DFT results

crystal; case; method; electron affinity (EA) [eV]
Cd2 H2 O3; neutral oxygen vacancy (V_O) (6-fold site) in a sheet, calculated in a cell of 28 atoms; HISS; 0.98